Simulation summary

formula & symmetry & case & functional & remark & result & experimental value \\
\hline
Co2BiO6 & #162 & (11-20) facet, 4.9 Å slab & PET-OMat-S (machine-learned potential) & - & surface energy 0.86 J m⁻² & - \\
Zr2PdGa & #123 & (110) facet, 10.7 Å slab & hybrid DFT (HSE06) & - & mean density of states in a window of roughly ±0.2 eV centred on E_F 0.498 states/eV per atom & - \\
KZnP & #187 & Hg substitutional on Zn, 4.17% Hg doping & hybrid DFT (HSE06) & - & lattice constant a 4.094 Å; unit-cell edge length c 5.157 Å; mean distance between the dopant and its 3 nearest neighbours 2.501 Å; relative variation of the volume per atom 0.586 % & - \\
BiGaO3 & P21/c & (001) surface, 11.3 Å film & r2SCAN+rVV10 & - & E_vac − E_VBM 6.02 eV & - \\
Ca2MgO3 & #164 & - & hybrid DFT (HSE06) & - & lattice constant a 3.258 Å; unit-cell edge length c 7.996 Å; ρ 3.444 g/cm3; mean nearest-neighbour (NN) spacing 2.284 Å; minimum distance between any two atoms 2.217 Å & - \\
Au4Si & #121 & (110) facet, 12.0 Å slab & hybrid DFT (HSE06) & - & electron work function 4.44 eV & - \\
tetradymite-type Bi2Te2Se & #166 & C substitutional on Se, 1 of 7 replaced & rev-vdW-DF2 & - & calculated maximum gap around the Fermi energy 0.204 eV; calculated highest occupied to lowest unoccupied eigenvalue gap 0.000 eV & Bi2Te2Se (R-3m): band gap = 0.3 eV (n-type) \\
Nb2Mo3N5 & #187 & neutral vacancy on the Mo sublattice (site 1 of 2), relative to the pure elements, supercell of 40 atoms & hybrid DFT (HSE06) & doubtful: it includes the strain energy of another functional's geometry & E_form -0.34 eV & - \\
Nb4N5 & #87 & - & PBEsol+DMFT & - & largest local d moment surviving at long times in the paramagnet 0.046 μB; highest instantaneous on-site magnetic moment of the d electrons 1.551 μB; effective mass enhancement 1.074 & - \\
PdGaAl & #107 & (100) facet, 5.0 Å slab & hybrid DFT (HSE06) & - & mean density of states in a window of roughly ±0.2 eV centred on E_F 0.303 states/eV per atom & - \\
Sc4CNO2 & #139 & (100) facet, 11.2 Å slab & HISS & doubtful & electron work function 1.84 eV & - \\
AlBrI2 & #8 & neutral vacancy on the Br sublattice, 36-atom simulation cell & rVV10 & - & total spin magnetic moment of the cell 1 μB; maximum local spin moment 0.298 μB & - \\